Computed values

* slab model of the monoclinic Hf0.5Zr0.5O2 (001) surface (P21/c, free-standing, 6 cation layers), Hf/Zr alternating plane by plane, after adsorption of 2 HF per side per 27 Å² cell: r2SCAN+rVV10 (remark: not checked against measurements; sensitive to the arrangement of H) change from the bulk in the spacing between cation layers 1 and 2 (counted from the face with the higher vacuum level) 0.9 %, change from the bulk in the spacing between cation layers 2 and 3 (counted from the face with the higher vacuum level) 0.3 %, change from the bulk in the spacing between cation layers 3 and 4 (counted from the face with the higher vacuum level) 0.4 %, change from the bulk in the spacing between cation layers 4 and 5 (counted from the face with the higher vacuum level) 0.4 %, change from the bulk in the spacing between cation layers 5 and 6 (counted from the face with the higher vacuum level) 1.6 %
* gas-phase reaction Mo(N(CH3)2)4 + SiH3NHSiH3 → Mo(N(SiH3)2)(N(CH3)2)3 + HN(CH3)2, second reactant: a molecular model of an imide bridge; surface modeled: silicon nitride: transition-state theory with Eckart tunneling on PBE0-D3(BJ)//ωB97X-D3(BJ) (remark: not checked against measurements) log10 of the rate constant in cm³ molecule⁻¹ s⁻¹ (100 °C, high-pressure limit) -21.5, log10 of the rate constant in cm³ molecule⁻¹ s⁻¹ (200 °C, high-pressure limit) -20.3, log10 of the rate constant in cm³ molecule⁻¹ s⁻¹ (300 °C, high-pressure limit) -19.5, log10 of the rate constant in cm³ molecule⁻¹ s⁻¹ (400 °C, high-pressure limit) -18.9
* CH2NHC on Ru(10-11): r2SCAN+rVV10//rev-vdW-DF2 (remark: the same calculation in rev-vdW-DF2 missed its lab check) formation energy (against CH4(g), NH3(g) and H2(g)) 1.79 eV
* O-site N with added H close to the a-HfO2/a-InGa3Zn2O8 interface, distance from interface 1 into the amorphous InGa3Zn2O8: 6.4 Å: HSE06 (remark: one site in one model; the passivant doesn't stay bonded at the defect; not checked against measurements) passivation reaction energy (negative if exothermic) exchanging atoms with H2 molecules (Fermi level at mid-gap of amorphous InGa3Zn2O8) -2.33 eV